Computed values

formula; case; method; remark; result
a-GaZnO (Ga:Zn = 1:1); "Ga atom (bonded to 4 O; 1.78 Å from the defect) at an O vacancy (charge +2; the missing O was bonded to 3 Ga; nearest metals Ga at 1.8 Å, Ga at 1.8 Å, Ga at 2.3 Å, Zn at 3.3 Å and Zn at 3.4 Å)"; HSE06 on r2SCAN geometries; "such values missed their lab check; a learned potential made the glass; includes a lasting rearrangement of the glass"; C_Q(⁷¹Ga) 10.5 MHz
a-GaZnO (Ga:Zn = 5:1); "Ga atom (bonded to 5 O; 3.15 Å from the defect) at interstitial H (charge -1; as a hydroxyl; nearest metals Ga at 2.3 Å, Ga at 2.3 Å, Zn at 3.0 Å, Ga at 3.0 Å and Ga at 3.1 Å)"; HSE06 on r2SCAN geometries; "such values missed their lab check; a learned potential made the glass; the structure isn't a minimum in HSE06; metals trap two of the electrons"; C_Q(⁷¹Ga) -6.7 MHz
a-GaZnO (Ga:Zn = 2:1); "Ga atom (bonded to 4 O; 3.50 Å from the defect) at interstitial H (charge -1; as H on metal; nearest metals Ga at 1.6 Å, Zn at 1.8 Å, Zn at 3.0 Å, Ga at 3.4 Å and Ga at 3.4 Å)"; LAK on r2SCAN geometries; "such values missed their lab check; a learned potential made the glass; usually not the lowest form at this charge"; C_Q(⁷¹Ga) 18.2 MHz
amorphous In-Ga-Zn oxide (In:Ga:Zn = 1:3:2); "Ga atom (with a share of the trapped electrons; neighbours O at 1.85, 2.01 and 2.08 Å; nearest metal Zn at 2.57 Å; 1.59 Å from the defect) at an O vacancy with one H 2.1 Å away (charge -1; as H on metal; the missing O was bonded to 1 In, 1 Ga and 1 Zn; the metals nearest to the vacant site are Zn at 1.5 Å, Ga at 1.6 Å, In at 2.4 Å, Ga at 3.1 Å and Zn at 3.3 Å)"; r2SCAN meta-GGA; "such values missed their lab check; a learned potential made the glass; the structure isn't a minimum in HSE06; metals trap two of the electrons, and in HSE06 such forms are almost never as stable as charge +1"; "C_Q(⁷¹Ga) -29.0 MHz; quadrupolar asymmetry parameter ηQ 0.59"
amorphous 4:2:3 indium-gallium-zinc oxide; "Ga atom (with a share of the trapped electrons; neighbours O at 1.90, 1.93 and 2.04 Å; nearest metal Zn at 2.60 Å; 1.69 Å from the defect) at an O vacancy (charge 0; the missing O was bonded to 1 In, 1 Ga and 1 Zn; nearest metals Ga at 1.7 Å, Zn at 1.9 Å, In at 2.4 Å, Zn at 3.0 Å and Zn at 3.5 Å)"; HSE06 on r2SCAN geometries; "such values missed their lab check; a learned potential made the glass; the sign means little, as η is near 1"; "C_Q(⁷¹Ga) -27.1 MHz; quadrupolar asymmetry parameter ηQ 0.94"
amorphous 1:3:6 indium-gallium-zinc oxide; "Ga atom (bonded to 4 O; 3.75 Å from the defect) at an O vacancy holding one H (charge +1; as H on metal; the missing O was bonded to 4 Zn; nearest metals Zn at 2.0 Å, Zn at 2.0 Å, Zn at 2.9 Å, Zn at 2.9 Å and Zn at 3.3 Å)"; HSE06 on r2SCAN geometries; "such values missed their lab check; a learned potential made the glass"; C_Q(⁷¹Ga) 19.2 MHz
amorphous 2:3:1 indium-gallium-zinc oxide; "Ga atom (bonded to 4 O; 2.44 Å from the defect) at interstitial H (charge +1; as a hydroxyl; nearest metals Ga at 2.4 Å, Ga at 2.5 Å, Ga at 2.6 Å, In at 2.8 Å and Zn at 2.8 Å)"; HSE06 on r2SCAN geometries; "such values missed their lab check; a learned potential made the glass"; C_Q(⁷¹Ga) 22.6 MHz
a-InGaZnO4 (cooling rate 3 K/ps); "Ga atom (bonded to 4 O; 3.40 Å from the defect) at an O vacancy (charge +2; the missing O was bonded to 1 In and 1 Ga; nearest metals In at 2.3 Å, Zn at 2.9 Å, Ga at 3.1 Å, In at 3.2 Å and In at 3.3 Å)"; LAK on r2SCAN geometries; "such values missed their lab check; a learned potential made the glass; includes a lasting rearrangement of the glass"; C_Q(⁷¹Ga) 17.2 MHz
a-InGaO (In:Ga = 1:5); Ga atom (bonded to 4 O at 1.82 to 1.94 Å), melt-quench model no. 4, without defects; r2SCAN with semicore states; "such values missed their lab check; a learned potential made the glass"; C_Q(⁷¹Ga) 19.1 MHz
amorphous 2:1:3 indium-gallium-zinc oxide; "Ga atom (bonded to 4 O; 2.60 Å from the defect) at an O vacancy holding two H (charge +2; as one H on metal and a hydroxyl; the missing O was bonded to 1 Ga and 3 Zn; nearest metals Zn at 1.9 Å, Zn at 2.0 Å, Zn at 2.3 Å, Ga at 3.1 Å and Zn at 3.4 Å)"; r2SCAN meta-GGA; "such values missed their lab check; a learned potential made the glass"; "C_Q(⁷¹Ga) -11.1 MHz; quadrupolar asymmetry parameter ηQ 0.52"
amorphous 1:4:1 indium-gallium-zinc oxide; "Ga atom (bonded to 4 O; 3.92 Å from the defect) at an O vacancy holding one H (charge +1; as H on metal; the missing O was bonded to 3 Ga; nearest metals Ga at 1.8 Å, Ga at 2.0 Å, Ga at 2.5 Å, Ga at 3.4 Å and In at 3.6 Å)"; HSE06 on r2SCAN geometries; "such values missed their lab check; a learned potential made the glass"; C_Q(⁷¹Ga) -18.5 MHz
a-InGaO (In:Ga = 1:2); "Ga atom (with a share of the trapped electrons; neighbours O at 1.87, 1.99 and 2.07 Å; nearest metal In at 2.62 Å; 1.78 Å from the defect) at an O vacancy holding one H (charge -1; as H on metal; the missing O was bonded to 2 In and 1 Ga; nearest metals In at 1.6 Å, Ga at 1.8 Å, In at 2.5 Å, Ga at 3.1 Å and Ga at 3.3 Å)"; r2SCAN meta-GGA; "such values missed their lab check; a learned potential made the glass; metals trap two of the electrons, and in HSE06 such forms are almost never as stable as charge +1"; "C_Q(⁷¹Ga) -39.6 MHz; quadrupolar asymmetry parameter ηQ 0.15"
a-InGaO (In:Ga = 2:1); "Ga atom (bonded to 6 O; 3.48 Å from the defect) at an O vacancy holding one H (charge -1; as H on metal; the missing O was bonded to 2 In and 1 Ga; nearest metals Ga at 1.9 Å, In at 2.1 Å, In at 2.3 Å, In at 3.2 Å and Ga at 3.3 Å)"; HSE06 on r2SCAN geometries; "such values missed their lab check; a learned potential made the glass; metals trap two of the electrons, and in HSE06 such forms are almost never as stable as charge +1"; C_Q(⁷¹Ga) 27.4 MHz
a-GaZnO (Ga:Zn = 1:5); "Ga atom (neighbours O at 1.84, 1.84 and 1.86 Å; H at 1.58 Å; nearest metal Zn at 2.84 Å; 1.58 Å from the defect) at an O vacancy holding two H (charge 0; as two H on metals; the missing O was bonded to 1 Ga and 3 Zn; nearest metals Zn at 1.6 Å, Ga at 2.0 Å, Zn at 2.2 Å, Zn at 2.3 Å and Ga at 3.3 Å)"; HSE06 on r2SCAN geometries; "such values missed their lab check; a learned potential made the glass"; "C_Q(⁷¹Ga) -17.5 MHz; quadrupolar asymmetry parameter ηQ 0.68"
a-GaZnO (Ga:Zn = 1:2); "Ga atom (bonded to 5 O; 2.73 Å from the defect) at interstitial H (charge +1; as a hydroxyl; nearest metals Ga at 2.4 Å, Zn at 2.5 Å, Zn at 2.5 Å, Zn at 2.7 Å and Zn at 2.7 Å)"; LAK on r2SCAN geometries; "such values missed their lab check; a learned potential made the glass; includes a lasting rearrangement of the glass"; C_Q(⁷¹Ga) 17.1 MHz
amorphous 4:1:1 indium-gallium-zinc oxide; "Ga atom (with a share of the trapped electrons; neighbours O at 1.88, 1.89 and 1.90 Å; nearest metal In at 2.73 Å; 1.61 Å from the defect) at an O vacancy (charge 0; the missing O was bonded to 2 In and 1 Ga; nearest metals Ga at 1.6 Å, In at 1.8 Å, In at 2.5 Å, In at 3.3 Å and In at 3.5 Å)"; HSE06 on r2SCAN geometries; "such values missed their lab check; a learned potential made the glass"; "C_Q(⁷¹Ga) 10.3 MHz; quadrupolar asymmetry parameter ηQ 0.50"
a-InGaO (In:Ga = 3:1); "Ga atom (bonded to 4 O; 3.74 Å from the defect) at an O vacancy with one H 3.6 Å away (charge -1; as H on metal; the missing O was bonded to 3 In and 1 Ga; the metals nearest to the vacant site are Ga at 1.3 Å, In at 1.7 Å, In at 2.6 Å, In at 2.6 Å and In at 3.7 Å)"; LAK on r2SCAN geometries; "such values missed their lab check; a learned potential made the glass; metals trap two of the electrons, and in HSE06 such forms are almost never as stable as charge +1"; C_Q(⁷¹Ga) 21.5 MHz
a-InGaO (In:Ga = 1:1); "Ga atom (bonded to 5 O; 3.45 Å from the defect) at interstitial H (charge -1; as H on metal; nearest metals In at 1.8 Å, In at 2.1 Å, Ga at 2.7 Å, In at 3.2 Å and Ga at 3.4 Å)"; r2SCAN meta-GGA; "such values missed their lab check; a learned potential made the glass; usually not the lowest form at this charge; includes a lasting rearrangement of the glass"; "C_Q(⁷¹Ga) -13.2 MHz; quadrupolar asymmetry parameter ηQ 0.49"
amorphous 1:2:1 indium-gallium-zinc oxide; Ga atom (bonded to 5 O at 1.83 to 2.04 Å), melt-quench model no. 5, without defects; r2SCAN with semicore states; "such values missed their lab check; a learned potential made the glass; the sign means little, as η is near 1"; C_Q(⁷¹Ga) -10.4 MHz
a-Ga2O3; "Ga atom (bonded to 4 O; 2.88 Å from the defect) at an O vacancy (charge +2; the missing O was bonded to 3 Ga; nearest metals Ga at 1.9 Å, Ga at 2.2 Å, Ga at 2.9 Å, Ga at 3.0 Å and Ga at 3.2 Å)"; LAK on r2SCAN geometries; "such values missed their lab check; a learned potential made the glass; includes a lasting rearrangement of the glass"; C_Q(⁷¹Ga) -7.2 MHz
amorphous 1:1:4 indium-gallium-zinc oxide; "Ga atom (bonded to 4 O; 2.22 Å from the defect) at interstitial H (charge -1; as H on metal; nearest metals Zn at 1.6 Å, Ga at 2.2 Å, Ga at 2.6 Å, Ga at 3.0 Å and Zn at 3.1 Å)"; r2SCAN meta-GGA; "such values missed their lab check; a learned potential made the glass; usually not the lowest form at this charge; includes a lasting rearrangement of the glass"; "C_Q(⁷¹Ga) 30.7 MHz; quadrupolar asymmetry parameter ηQ 0.46"
amorphous 3:2:1 indium-gallium-zinc oxide; "Ga atom (bonded to 5 O; 3.46 Å from the defect) at an O vacancy holding one H (charge +1; as H on metal; the missing O was bonded to 3 In and 1 Ga; nearest metals In at 2.1 Å, In at 2.3 Å, In at 2.3 Å, Ga at 2.4 Å and Ga at 3.7 Å)"; HSE06 on r2SCAN geometries; "such values missed their lab check; a learned potential made the glass"; C_Q(⁷¹Ga) -29.1 MHz
amorphous 2:1:2 indium-gallium-zinc oxide; "Ga atom (with a share of the trapped electrons; neighbours O at 1.86, 1.90 and 1.93 Å; nearest metal Ga at 2.39 Å; 2.55 Å from the defect) at interstitial H (charge -1; as a hydroxyl; nearest metals Ga at 2.3 Å, Ga at 2.5 Å, Ga at 2.6 Å, Zn at 2.6 Å and In at 2.6 Å)"; HSE06 on r2SCAN geometries; "such values missed their lab check; a learned potential made the glass; metals trap two of the electrons, and in HSE06 such forms are almost never as stable as charge +1; includes a lasting rearrangement of the glass"; "C_Q(⁷¹Ga) 22.5 MHz; quadrupolar asymmetry parameter ηQ 0.81"